DFT results

[r²SCAN+rVV10] WO3 (amorphous), reaction W-O + HF → W-F + H-O of one molecule with one W-O bond, precursor state, intact molecule beside a representative 1.94 Å bond in a 121° W–O–W bridge, target W bound to 6 O, departing O to 2 W (remark: a learned potential made the glass; its cells are open ones, with large voids): distance from the attacked W to the leaving O = 1.94 Å, distance from the attacked W to the molecule's F = 3.46 Å, distance from the molecule's F to the transferred H = 0.94 Å, distance from the leaving O to the transferred H = 3.12 Å